{"compound": "AgBa2", "space_group": "I4/mcm, tetragonal", "method": "HSE06", "remark": "without LO-TO splitting", "top zone-centre optical mode [cm-1]": 84}
{"compound": "HgMg3Te4", "space_group": "P-43m, cubic", "method": "rev-vdW-DF2", "remark": "without LO-TO splitting", "top zone-centre optical mode [cm-1]": 262}
{"compound": "Hg5Se4Te", "space_group": "R3m, rhombohedral", "method": "PET-OMat-S (machine-learned potential)", "remark": "without LO-TO splitting", "top zone-centre optical mode [cm-1]": 160}
{"compound": "Sr2PdH4", "space_group": "I4/mmm", "method": "PBEsol", "remark": "without LO-TO splitting", "top zone-centre optical mode [cm-1]": 1760}
{"compound": "PbSnHfBa3O9", "space_group": "P3m1, trigonal", "method": "MACE-MPA-0+D3(BJ) (machine-learned potential)", "remark": "without LO-TO splitting", "top zone-centre optical mode [cm-1]": 734}
{"compound": "CrLaSi2", "space_group": "Cmcm, orthorhombic", "method": "SevenNet-0 (machine-learned potential)", "remark": "not the ground state; without LO-TO splitting", "top zone-centre optical mode [cm-1]": 312}
{"compound": "In4AuCu", "space_group": "P4/mmm, tetragonal", "method": "PET-OMat-S (machine-learned potential)", "remark": "without LO-TO splitting", "top zone-centre optical mode [cm-1]": 150}
{"compound": "beta-PtO2", "space_group": "Pnnm", "system": "-4.5% uniaxial strain along [001]", "experiment": "unstrained PtO2 (α, P-3m1): highest zone-centre phonon 560 cm⁻¹ (Eg, highest of Raman-active modes only, Raman scattering)", "method": "HSE06", "remark": "without LO-TO splitting", "top zone-centre optical mode [cm-1]": 777}
{"compound": "Hg2SeTe", "space_group": "R3m", "system": "+4.5% biaxial strain in the (11-20) plane, other dimensions held", "method": "PET-OMat-S (machine-learned potential)", "remark": "without LO-TO splitting", "top zone-centre optical mode [cm-1]": 134}
{"compound": "ZnSr4O5", "space_group": "I4/mmm, tetragonal", "method": "PBEsol", "remark": "without LO-TO splitting", "top zone-centre optical mode [cm-1]": 643}
{"compound": "Zn2Au2La", "space_group": "I4/mmm, tetragonal", "system": "+1.5% axial strain in the [001] direction", "method": "r²SCAN", "remark": "without LO-TO splitting", "top zone-centre optical mode [cm-1]": 161}
{"compound": "B2PAs", "space_group": "Pmc2_1, orthorhombic", "method": "GFN1-xTB (tight binding)", "remark": "without LO-TO splitting", "top zone-centre optical mode [cm-1]": 752}